Simulation summary

a-InGaZnO4, 24 In atoms, quenched sample no. 7, free of defects / DFT-r2SCAN (remark: not checked against measurements; a learned potential made the glass) / standard deviation of the initial-state In 1s core-level shift across atoms: 0.30 eV / lowest initial-state In 1s BE shift relative to the site average: -0.50 eV / maximum initial-state In 1s CLS (site BE minus the atoms' mean BE): 0.66 eV